Calculated properties

According to RPBE, interstitial O at the (11-21) twin boundary in TaN with the WC structure (one solute atom per 0.66 nm²) (remark: not checked against measurements) has a segregation energy from an interstitial site in bulk TaN (negative if bound) (most stable site) of -1.34 eV.